First-principles data

According to r2SCAN+rVV10, Li$_2$C$_2$O$_2$N$_8$·4H$_2$O in P$\bar{1}$, no. 2 has an elastic constant (C44) of 14.0 GPa, an elastic constant (C55) of 21.2 GPa, an elastic constant (C66) of 16.6 GPa, an elastic constant (C14) of -2.3 GPa, an elastic constant (C15) of -3.9 GPa and an elastic constant (C16) of -9.3 GPa. According to r2SCAN+rVV10, C$_{17}$H$_{18}$O$_3$ in P$\bar{1}$, no. 2 has an elastic constant (C11) of 20.0 GPa, an elastic constant (C12) of 8.1 GPa, an elastic constant (C13) of 10.3 GPa, an elastic constant (C22) of 18.6 GPa, an elastic constant (C23) of 11.5 GPa and an elastic constant (C33) of 31.7 GPa. According to r2SCAN meta-GGA, InRhBa$_2$ in Amm2, no. 38 (remark: elastically unstable) has an elastic constant (C11) of 39.6 GPa, an elastic constant (C12) of 19.7 GPa, an elastic constant (C13) of 7.4 GPa, an elastic constant (C22) of 43.6 GPa, an elastic constant (C23) of 15.9 GPa and an elastic constant (C33) of 23.1 GPa. At the r2SCAN meta-GGA level, Sc2Zn3Al in P63/mmc shows an elastic constant (C11) of 178 GPa, an elastic constant (C12) of 54.3 GPa, an elastic constant (C13) of 46.2 GPa, an elastic constant (C33) of 182 GPa and an elastic constant (C44) of 65.4 GPa. According to r2SCAN meta-GGA, InLa$_2$SbO$_7$ in Imma, no. 74 has an elastic constant (C44) of 88.1 GPa, an elastic constant (C55) of 78.3 GPa and an elastic constant (C66) of 73.5 GPa. According to r2SCAN meta-GGA, Y2IrSn2 in C2/m has an elastic constant (C44) of 49.7 GPa, an elastic constant (C55) of 48.3 GPa, an elastic constant (C66) of 43.9 GPa, an elastic constant (C15) of -1.0 GPa, an elastic constant (C25) of 10.0 GPa and an elastic constant (C35) of 5.9 GPa. According to r2SCAN meta-GGA, Rh$_{12}$Fe$_3$Mn in P4/mmm, no. 123 has an elastic constant (C11) of 328 GPa, an elastic constant (C12) of 190 GPa, an elastic constant (C13) of 189 GPa, an elastic constant (C33) of 331 GPa, an elastic constant (C44) of 160 GPa and an elastic constant (C66) of 165 GPa. According to r2SCAN meta-GGA, Zr2TaC3 in Pnma has an elastic constant (C44) of 188 GPa, an elastic constant (C55) of 220 GPa and an elastic constant (C66) of 188 GPa. At the r2SCAN meta-GGA level, Sc4SbPTe2 in P2/m shows an elastic constant (C46) of 16.0 GPa. At the r2SCAN meta-GGA level, Pt$_4$Rh in R$\bar{3}$m, no. 166 shows an elastic constant (C11) of 398 GPa, an elastic constant (C12) of 210 GPa, an elastic constant (C13) of 184 GPa, an elastic constant (C33) of 376 GPa, an elastic constant (C44) of 59.5 GPa and an elastic constant (C14) of -15.3 GPa. At the r2SCAN meta-GGA level, PdPt$_2$Si in Cmcm, no. 63 shows an elastic constant (C44) of 38.2 GPa, an elastic constant (C55) of 80.2 GPa and an elastic constant (C66) of 51.8 GPa. At the r2SCAN meta-GGA level, Zr$_4$ScN$_4$ in I4/m, no. 87 shows an elastic constant (C16) of 3.3 GPa.